1. intermetallic VRh₂Pt in Amm2: DFT (r2SCAN) shortest V–Rh distance 2.63 Å, shortest V–Pt distance 2.68 Å
2. Ta2Cr3Ga in R-3m: DFT (r2SCAN) shortest Cr–Cr distance 2.41 Å, shortest Cr–Ga distance 2.50 Å, shortest Ta–Ga distance 2.84 Å
3. KNiGa2(PO4)3·2H2O in C2/c: r2SCAN+U shortest H–O distance 0.98 Å, shortest P–O distance 1.51 Å, shortest Ga–O distance 1.84 Å, shortest Ni–O distance 2.00 Å, shortest K–O distance 2.85 Å
4. CeAgCl₅ (cerium silver chloride) in C2/c: r2SCAN+rVV10 shortest Ag–Cl distance 2.55 Å, shortest Ce–Cl distance 2.59 Å
5. Rb₂AgTaTe₄ (rubidium silver tantalum telluride) in Fddd: r2SCAN+rVV10 shortest Ta–Te distance 2.62 Å, shortest Ag–Te distance 2.79 Å, shortest Rb–Te distance 3.71 Å
6. CaSbS₂I in C2/m: r2SCAN+rVV10 shortest Sb–S distance 2.47 Å, shortest Ca–S distance 2.82 Å, shortest Ca–I distance 3.02 Å
7. BiFeSc2O6 in R3: r2SCAN+U shortest Fe–O distance 2.04 Å, shortest Sc–O distance 2.04 Å, shortest Bi–O distance 2.29 Å
8. intermetallic Hf₂Ir in I4/mcm: DFT (r2SCAN) shortest Hf–Ir distance 2.78 Å